Calculated properties

When UPm$_2$Tl$_2$S$_6$ (#12) is calculated with r2SCAN+rVV10, the electron density of states mass is 3.9 m_e, the effective density of conduction states at 300 K is 2e+20 per cm³, the distance to the next conduction band of its spin is 0.23 eV, the hole mass is 23 m_e, the hole density of states mass is 12 m_e and the effective density of valence states at 300 K is 1.1e+21 per cm³. We ran r²SCAN on Ag$_3$As$_2$O$_8$ (#1) and found that its electron density of states mass is 3.9 m_e, its effective density of conduction states at 300 K is 1.9e+20 per cm³, its distance to the next conduction band of its spin is 0.14 eV, its distance to the conduction bottom of the other spin is 0.06 eV, its hole mass is 3.6 m_e and its hole density of states mass is 3.3 m_e.